| crystal | space group | system | theory | isotropic ¹⁴N hfcc [MHz] | ¹⁴N anisotropic hyperfine constant b (A∥ = a + 2b) [MHz] | quadrupolar coupling constant CQ for nitrogen-14 [MHz] | site spin magnetisation (Voronoi-cell integration) [electrons] |
|---|---|---|---|---|---|---|---|
| beta-N₄Si₃ | P6₃/m | vacancy on the Si sublattice, charge -1, spin 1/2, about C1 symmetry, nucleus: N with 2 Si at 1.69 Å, with the most spin | PBEsol on HSE06 geometries | 20.9 | 27.9 | 3.83 | 0.606 |
| wurtzite GaN | P63mc | Al on Ga's site next to interstitial N, charge +2, spin 1/2, about C1 symmetry, nucleus: N with 4 Ga at 1.88 to 1.95 Å, 3.84 Å from the atom with the most spin | PBEsol on HSE06 geometries | 6.25 | 1.87 | 0.61 | 0.035 |